Q: What does TASK give for a Ga vacancy near the HfO2/GaN(0001) interface (GaN (0001) Ga-face against HfO2, interface 1, 6.1 Å into GaN, site bonded to 4 N) (remark: one site in one model; a metastable level in HSE06; the defect moves or rebonds away from this site; a broken-symmetry spin state; the same calculation in HSE06 missed its lab check)?
A: The E_t − E_v (+2/+1), GaN is 0.22 eV.

Q: What does hybrid DFT (HSE06) give for the nitrogen-vacancy–hydrogen complex near the interface of Al2O3-capped GaN(0001) (in the GaN, 4.1 Å away from interface 1 with Al2O3, gallium face (0001)) (remark: one site in one model; one charge is only metastable; the passivant doesn't stay bonded at the defect; its depth differs with its charge; this method missed its lab check)?
A: The E_t − E_v (+4/+2), GaN is -0.26 eV and the E_t − E_v (+3/+2), GaN is -0.92 eV.

Task: estimate the DFT (r2SCAN) result for C on Ga's site with added H near the interface of Si3N4 on the polar faces of GaN (in the GaN, 3.7 Å away from interface 1 with Si3N4, gallium face (0001)) (remark: one site in one model; the passivant doesn't stay bonded at the defect; the same calculation in HSE06 missed its lab check).
Answer: E_t − E_v (+2/0), GaN 1.44 eV

Q: What does HISS give for a Ga vacancy near the interface of SiO2 on GaN(1-100) (6.3 Å into the GaN from interface 1, at a site bonded to 4 N) (remark: one site in one model; a metastable level in HSE06; the defect moves or rebonds away from this site; the same calculation in HSE06 missed its lab check)?
A: The E_t − E_v (+3/+2), GaN is 1.33 eV.